RbYTi2O6 in P4/mmm / r2SCAN+rVV10 / V/N 15 Å³ per atom
hexagonal LaYCuPO2 in P63mc, No. 186 / r²SCAN / V/N 17 Å³ per atom
trigonal Pt2Ti5N4 in P-3m1, No. 164 / DFT-LDA / V/N 11 Å³ per atom
chalcopyrite MgGeAs2 / r²SCAN / V/N 25 Å³ per atom